Computed values

Task: estimate the PBEsol result for trigonal Mg<sub>3</sub>Cd<sub>3</sub>SeTe<sub>5</sub> (#156) (+1.2% biaxial strain in the (10-10) plane).
Answer: calculated band gap E<sub>g</sub> 0.6 eV

Q: What does PW91 give for tetragonal Sr<sub>2</sub>HfMnO<sub>6</sub> (#123) (remark: not the ground state; doubtful: it includes the strain energy of another functional's geometry)?
A: The formation enthalpy is -2.9 eV per atom.

Q: What does PBE give for tetragonal Pb<sub>3</sub>GeS<sub>2</sub>Te<sub>2</sub> (#123)?
A: The crystallographic density D<sub>x</sub> is 7.059 g/cm^3, the mean nearest-neighbour (NN) spacing is 3.023 Å, the unit cell dimension a is 4.361 Å, the c-axis lattice parameter is 12.54 Å and the ⟨d<sub>NN</sub>⟩ (Ge site, 4-fold coordination) is 3.010 Å.

Q: What does GFN1-xTB (tight binding) give for SnSi4 (Imma)?
A: The atomic volume is 24 Å³ per atom.